First-principles data

HSE06, as a correction to r²SCAN+U+rVV10 run on hollandite-type MnO2, (110) surface plane finished: HSE06 depth of the valence band maximum below the vacuum level = 8.99 eV, HSE06 electron affinity = 5.93 eV; vs experiment: MnO2 (β, P42/mnm): electron affinity 5.29 eV (pyrolytic, n-type, high vacuum after heat treatment)
HSE06, as a correction to r²SCAN+rVV10 run on BaTe2O6 [Cmcm], (110) surface plane finished: HSE06 depth of the valence band maximum below the vacuum level = 6.57 eV, HSE06 electron affinity = 3.15 eV
HSE06, as a correction to r²SCAN+rVV10 run on orthorhombic LaInO3, (100) surface plane (remark: about 0.4 eV less on a face of like energy) finished: HSE06 depth of the valence band maximum below the vacuum level = 6.71 eV, HSE06 electron affinity = 2.33 eV
HSE06, as a correction to r²SCAN+rVV10 run on CsSmCdTe3 [Cmcm], (001) surface plane (remark: 4f levels left out) finished: HSE06 depth of the valence band maximum below the vacuum level = 4.62 eV, HSE06 electron affinity = 2.62 eV